{"formula": "ZrTeI", "sg": "Pmn2₁, no. 31", "xc": "r2SCAN+rVV10", "density ρ [g/cc]": 5.98, "E_hull (compound itself excluded from the hull) [meV/atom]": 73, "cohesion energy [eV atom⁻¹]": 4.33, "density of states at the Fermi level [per eV per atom]": 0.27}